[r²SCAN+rVV10//rev-vdW-DF2] Mo(CO)6* on Si-terminated tetragonal MoSi2(112) with Cl* preadsorbed at 2.4 nm⁻², 1.65 nm² cell (remark: the same calculation in rev-vdW-DF2 missed its lab check on clean surfaces; an adsorbed state may be short-lived; it binds differently on the clean surface): change in adsorbate binding energy from the clean surface (positive = weakened, negative = strengthened) = 0.02 eV
[RPBE//rev-vdW-DF2] NH2 on acac-precovered Ru(0001) (1.9 acac/nm²), 1.59 nm² cell, acac: acetylacetonate (remark: the same calculation in rev-vdW-DF2 missed its lab check on clean surfaces; the clean surface's cell may differ in width): change in adsorbate binding energy from the clean surface (positive = weakened, negative = strengthened) = 0.33 eV
[r²SCAN+rVV10//rev-vdW-DF2] Cl-precovered Mo(110) (5.3 Cl per nm²) with adsorbed H2, 1.12 nm² cell (remark: the same calculation in rev-vdW-DF2 missed its lab check on clean surfaces; it may split as it lands): change in adsorbate binding energy from the clean surface (positive = weakened, negative = strengthened) = 0.26 eV
[RPBE//rev-vdW-DF2] Ni(acac)2 adsorbed on Ni/Si-terminated NiSi(111) precovered with 2.6 H per nm², 1.54 nm² cell, acac: acetylacetonate (remark: the same calculation in rev-vdW-DF2 missed its lab check on clean surfaces; it binds differently on the clean surface): change in adsorbate binding energy from the clean surface (positive = weakened, negative = strengthened) = 0.44 eV
[r²SCAN+rVV10//rev-vdW-DF2] adsorbed atomic O on (111)-oriented iridium precovered with 1.9 × 10¹⁴ EtCp ligands/cm², 1.61 nm² cell (remark: the same calculation in rev-vdW-DF2 missed its lab check on clean surfaces; the clean surface's cell may differ in width): change in adsorbate binding energy from the clean surface (positive = weakened, negative = strengthened) = -0.04 eV
[rev-vdW-DF2] NH3 adsorbed on Rh(111) precovered with 1.9 acac per nm², 1.57 nm² cell, acac: acetylacetonate (remark: this method missed its lab check on clean surfaces; the clean surface's cell may differ in width): change in adsorbate binding energy from the clean surface (positive = weakened, negative = strengthened) = -0.13 eV
[optB88-vdW//rev-vdW-DF2] SiCl2SiCl3 adsorbed on Si-terminated CoSi2(111) precovered with 2.0 Co(Cp) per nm², 1.49 nm² cell (remark: the same calculation in rev-vdW-DF2 missed its lab check on clean surfaces; the clean surface's cell may differ in width): change in adsorbate binding energy from the clean surface (positive = weakened, negative = strengthened) = -0.47 eV
[rev-vdW-DF2] Si2H6(ads) on TiSi2(111) (C54 phase, Si termination) with a precoverage of 8.8 Si/nm², 1.36 nm² cell (remark: this method missed its lab check on clean surfaces; an adsorbed state may be short-lived; it binds differently on the clean surface): change in adsorbate binding energy from the clean surface (positive = weakened, negative = strengthened) = 0.21 eV
[r²SCAN+rVV10//rev-vdW-DF2] Al(CH3)3 adsorbed on the Cl-precovered (7.5 nm⁻²), Al/Ni-terminated NiAl(110) surface, 0.94 nm² cell (remark: the same calculation in rev-vdW-DF2 missed its lab check on clean surfaces; it binds differently on the clean surface): change in adsorbate binding energy from the clean surface (positive = weakened, negative = strengthened) = 0.45 eV
[rev-vdW-DF2] AlH3(N(CH3)3) adsorbed on Al-terminated θ-CuAl2(001) precovered with 2.2 acac per nm², 1.83 nm² cell, acac: acetylacetonate (remark: this method missed its lab check on clean surfaces; the surface itself rearranges; the layer rearranges into a higher form than its reference, and a lower one may exist; the layer has a lower arrangement that the search missed; the clean surface's cell may differ in width): change in adsorbate binding energy from the clean surface (positive = weakened, negative = strengthened) = 0.38 eV
[optB88-vdW//rev-vdW-DF2] adsorbed Co(CH2CHCH2)(CO)3 on CoSi(100) (mixed Co/Si termination, 14.1 Si/nm² preadsorbed), 1.56 nm² cell (remark: the same calculation in rev-vdW-DF2 missed its lab check on clean surfaces; an adsorbed state may be short-lived; it binds differently on the clean surface): change in adsorbate binding energy from the clean surface (positive = weakened, negative = strengthened) = 1.20 eV